Computed values

orthorhombic FePtPd3Mn3 (No. 25); GAM (remark: not the ground state); net spin moment 2.07 μ_B/atom
orthorhombic Pb3GeS2Se2 (No. 65); LDA (remark: doubtful: it includes the strain energy of another functional's geometry); formation energy from the elements -0.45 eV atom⁻¹
monoclinic NbMo2Mn6Si3 (No. 12); HSE06; mean atomic volume 11.9 Å³/atom
orthorhombic ordered Zn3Ga0.5Al0.5 (No. 38); PBEsol; mass per unit volume 6.836 g/cm^3; mean nearest-neighbor separation 2.731 Å; unit cell dimension a 7.799 Å; b 5.470 Å; lattice parameter c 16.71 Å
orthorhombic La2NiAgGe4 (No. 38); SevenNet-0 (machine-learned potential); Voigt–Reuss–Hill shear modulus 21.94 GPa; Young's modulus E in the Hill approximation 60.78 GPa; Poisson's ratio from the Hill-averaged bulk and shear moduli 0.385; longitudinal wave speed c_L in a polycrystal 4.033 km/s; polycrystalline transverse sound velocity 1.743 km/s; Debye temperature from elastic constants 212.1 K
orthorhombic Cd4OS3 (No. 31), ε_[100] = -3%, uniaxial; PBEsol; mean atomic volume 22.2 Å³/atom
HfSn4S7Se3 (P3m1); r2SCAN0; calculated E_g^dir 2.953 eV
monoclinic CoI3 (No. 12), ε_[010] = +0.8%, uniaxial; r2SCAN+rVV10; unit cell dimension a 6.639 Å; b 11.60 Å; lattice parameter c 6.795 Å; mass per unit volume 5.850 g/cm^3; mean nearest-neighbor separation 2.594 Å; min. I–1NN distance 2.590 Å